| formula | symmetry | system | functional | remark | overall reaction energy, normalised to the number of atoms removed [eV] |
|---|---|---|---|---|---|
| bulk NiCl2 crystal | R-3m | etch reaction NiCl2(s) + 2 H2(g) → NiH2(g) + 2 HCl(g) | rev-vdW-DF2//r2SCAN+rVV10 | only r2SCAN+rVV10 has a lab check's verdict; another spin state is close in energy | 5.07 |
| HfF4(100) plus one HfF4 unit | - | reaction Hf* + 4 F* + 4 SiCl4(g) → HfCl4(g) + 4 SiFCl3(g) at the added Hf atom (originally bonded to 6 F), 1.52 nm² surface cell | ωB97M-V//r2SCAN+rVV10 | r2SCAN+rVV10 missed its lab check on which materials etch | 0.83 |
| HfF4(100) facet | - | reaction Hf* + 4 F* + CH3CN(g) → Hf vacancy + HfF4(CH3CN)(g) at a top Hf atom (originally bonded to 6 F), 1.52 nm² surface cell | RPBE//r2SCAN+rVV10 | not checked against measurements | 0.31 |
| fluorinated anatase TiO2 (101) slab with 10.3 F atoms per square nanometre | - | reaction Ti* + 4 F* + 2 Al(CH3)3(g) → Ti vacancy + TiF2(CH3)2(g) + 2 AlF(CH3)2(g) at a top Ti atom (originally bonded to 4 O and 2 F), 1.16 nm² surface cell | HSE06-D3(BJ)//r2SCAN+rVV10 | r2SCAN+rVV10 missed its lab check on which materials etch | 3.65 |
| fluorinated α-Al2O3(0001), with 10.2 F per nm² | - | reaction Al* + 3 F* + 2 Ga(NMe2)3(g) → Al vacancy + AlF(NMe2)2(g) + 2 GaF(NMe2)2(g) at a top Al atom (originally bonded to 3 F and 3 O), in a rebuilt form of the surface, 1.37 nm² cell | RPBE//r2SCAN+rVV10 | r2SCAN+rVV10 missed its lab check on which materials etch; the starting site has a lower form; the surface has many rebuilt forms, and lower ones may exist | 3.13 |
| (110) surface of α-PdCl2 | - | reaction Pd* + 2 Cl* + NH3(g) → Pd vacancy + PdCl2(NH3)(g) at a top Pd atom (originally bonded to 4 Cl), 1.55 nm² surface cell | r2SCAN+rVV10 | not checked against measurements | 3.56 |
| amorphous AlF3 model | - | reaction Al* + 3 F* + SiI4(g) → Al vacancy + AlF2I(g) + SiFI3(g) at a top Al atom (originally bonded to 5 F), 1.39 nm² surface cell | ωB97M-V//r2SCAN+rVV10 | r2SCAN+rVV10 missed its lab check on which materials etch; one site of one small amorphous model | 3.95 |
| clean (10-10)-oriented slab of wurtzite ZnO | - | reaction Zn* + 2 iPrOH(g) → Zn vacancy holding 2 H + Zn(OiPr)2(g) at a top Zn atom (originally bonded to 3 O), 1.34 nm² surface cell | rev-vdW-DF2//r2SCAN+rVV10 | r2SCAN+rVV10 missed its lab check on which materials etch | 0.57 |
| bulk SrF2 | Fm-3m | etch reaction SrF2(s) + Hacac(g) → SrF(acac)(g) + HF(g) | HSE06-D3(BJ)//r2SCAN+rVV10 | only r2SCAN+rVV10 has a lab check's verdict | 4.04 |
| bulk MgCl2 crystal | R-3m | etch reaction MgCl2(s) + NH3(g) → MgCl(NH2)(g) + HCl(g) | RPBE//r2SCAN+rVV10 | only r2SCAN+rVV10 has a lab check's verdict | 2.98 |
| bulk InF3 crystal | R-3c | etch reaction InF3(s) + 3 HI(g) → InI3(g) + 3 HF(g) | RPBE//r2SCAN+rVV10 | only r2SCAN+rVV10 has a lab check's verdict | -0.73 |
| ZnF2(110) plus one ZnF2 unit | - | reaction Zn* + 2 F* + Sn(acac)2(g) → ZnF(acac)(g) + SnF(acac)(g) at the added Zn atom (originally bonded to 5 F), 1.65 nm² surface cell | RPBE//r2SCAN+rVV10 | r2SCAN+rVV10 missed its lab check on which materials etch | -0.11 |
| ZrO2(-111) (monoclinic, fluorinated surface, 18.0 F/nm²) | - | reaction Zr* + 4 F* + 4 CH3OH(g) → Zr vacancy + Zr(OCH3)4(g) + 4 HF(g) at a top Zr atom (originally bonded to already come out onto the surface, 6.4 Å from its site, and has 6 F), with surface reconstruction, 1.33 nm² surface cell | r2SCAN+rVV10 | this method missed its lab check on which materials etch; the surface has many rebuilt forms, and lower ones may exist; the surface is metastable, as it has a lower form | 4.46 |
| bulk LiF | Fm-3m | etch reaction LiF(s) + HI(g) → LiI(g) + HF(g) | r2SCAN+rVV10 | - | 2.48 |
| bulk SnO2 crystal | P42/mnm | etch reaction SnO2(s) + 4 CH3OH(g) → Sn(OCH3)4(g) + 2 H2O(g) | rev-vdW-DF2//r2SCAN+rVV10 | only r2SCAN+rVV10 has a lab check's verdict | 1.70 |
| chlorinated m-HfO2(-111), Cl areal density 9.2 × 10¹⁴ cm⁻² | - | reaction Hf* + 4 Cl* + PMe3(g) → Hf vacancy + HfCl4(PMe3)(g) at a top Hf atom (originally bonded to 4 O and 3 Cl), 1.31 nm² surface cell | rev-vdW-DF2//r2SCAN+rVV10 | not checked against measurements; includes the strain of a crowded layer; may include a rearrangement of the surface | -0.18 |
| bare (0001) surface of hexagonal La2O3 | - | reaction La* + 3 HCOOH(g) → La vacancy holding 3 H + La(HCOO)3(g) at a top La atom (originally bonded to 6 O), 1.20 nm² surface cell | r2SCAN+rVV10 | this method missed its lab check on which materials etch | -1.37 |
| fluorinated β-Ga2O3(010), θ(F) = 11.6 nm⁻² | - | reaction Ga* + 3 F* + 3 H(Me2amd)(g) → Ga vacancy + Ga(Me2amd)3(g) + 3 HF(g) (Me2amd = N,N'-dimethylacetamidinate) at a top Ga atom (originally bonded to 3 F and 2 O), 1.37 nm² surface cell | HSE06-D3(BJ)//r2SCAN+rVV10 | r2SCAN+rVV10 missed its lab check on which materials etch; the surface is metastable, as it has a lower form | 4.31 |
| YF3(010) facet | - | reaction Y* + 3 F* + 2 C2H6(g) → Y vacancy + YF(C2H5)2(g) + 2 HF(g) at a top Y atom (originally bonded to 8 F), 1.66 nm² surface cell | r2SCAN+rVV10 | this method missed its lab check on which materials etch | 11.98 |
| Co(0001) with an adatom | - | reaction Co* + PF3(g) → Co(PF3)(g) at the added Co atom (originally bonded to 3 Co), 1.31 nm² surface cell | rev-vdW-DF2//r2SCAN+rVV10 | not checked against measurements; another spin state is close in energy | 2.60 |
| bulk SnF4 crystal | I4/mmm | etch reaction SnF4(s) + 2 Hacac(g) → SnF2(acac)2(g) + 2 HF(g) | r2SCAN+rVV10 | - | 1.08 |
| amorphous HfOF2 | - | reaction Hf* + 4 F* + 3 Hhfac(g) → Hf vacancy + HfF(hfac)3(g) + 3 HF(g) at a top Hf atom (originally bonded to 6 F), 1.39 nm² cell | rev-vdW-DF2//r2SCAN+rVV10 | r2SCAN+rVV10 missed its lab check on which materials etch; one site of one small amorphous model | 2.00 |
| bulk NiF2 | P42/mnm | etch reaction NiF2(s) + HCl(g) → NiFCl(g) + HF(g) | HSE06-D3(BJ)//r2SCAN+rVV10 | only r2SCAN+rVV10 has a lab check's verdict | 2.65 |
| bulk In2O3 crystal | Ia-3 | etch reaction 1/2 In2O3(s) + 3 HCl(g) + en(g) → InCl3(en)(g) + 1.5 H2O(g) (en = ethylenediamine) | HSE06-D3(BJ)//r2SCAN+rVV10 | only r2SCAN+rVV10 has a lab check's verdict; the last uptake includes an O atom's return to its site | -2.11 |